Calculated properties

When the reaction Si-H* + SiH3Me → Si-SiH2Me* + H2 (ligand exchange on a hydrogen-ended surface) on dimerized silicon (100)-(2×1) with one Si–H bond per dimer atom (A_cell = 1.18 nm²) is calculated with RPBE//r2SCAN+rVV10 (remark: not checked against measurements; a lower path may exist; a state may be no true minimum), the reverse barrier (from the adsorbed products) is 2.57 eV.
When a near-interface Si dangling-bond defect backed by one Si and two O in SiO2 on Si(001) (model 2) (0.9 Å into the amorphous SiO2 from interface 1, total charge 0, reaction: Si-F → bare Si + F in a nearby bond) is calculated with RPBE (remark: one path at one site in one model; a route with other bond changes is lower; the end is hardly a minimum; the climb out of an intermediate well exceeds this barrier; more than one step, with one saddle converged; not checked against measurements), the reverse barrier is 0.05 eV.